The (102) face of Be2TeSe [I-42d] was studied in r2SCAN+rVV10, where its VBM depth below vacuum equals 5.83 eV.

Within DFT (r2SCAN), the (010) surface of AgNbO2F2 [Cmmm] is found to have a VBM depth below vacuum of 7.25 eV.

The (0001) surface of LiLuO2 [R-3m] was studied in DFT (r2SCAN), where its VBM depth below vacuum equals 4.16 eV.

The (0001) face of Cr2Ta2O11 [R-3m] (without spin polarization) was studied in r2SCAN+rVV10, where its VBM depth below vacuum equals 8.71 eV.

Within DFT (r2SCAN), the (100) surface of GaSeI [I41/a] is found to have a VBM depth below vacuum of 6.61 eV.

Within r2SCAN+rVV10, the (11-20) face of beryllium selenide [P6_3mc] is found to have a VBM depth below vacuum of 6.25 eV.

Within DFT (r2SCAN), the (001) face of KInP2 [P2_12_12_1] is found to have a VBM depth below vacuum of 2.29 eV.

Within r2SCAN+rVV10, the (001) face of KTeO3F [P2_1/c] is found to have a VBM depth below vacuum of 6.56 eV.

The (10-1) face of LiZr2N3 [C2/c] was studied in DFT (r2SCAN), where its VBM depth below vacuum equals 4.53 eV.

The (110) face of LiPd2ScTe2 [P-4m2] was studied in r2SCAN+rVV10, where its VBM depth below vacuum equals 4.18 eV.

Within r2SCAN+U, the (010) surface of La2Cu2O5 [Pbam] is found to have a VBM depth below vacuum of 4.99 eV.

The (010) face of LiCa6LaTi8O24 [Pm] was studied in DFT (r2SCAN), where its VBM depth below vacuum equals 5.00 eV.